Calculated properties

Formula & Symmetry & Method & Average volume per atom [A^3/atom] \\
\hline
orthorhombic VHf$_{2}$Sb$_{3}$ & Cmcm, #63 & PBE & 21.5 \\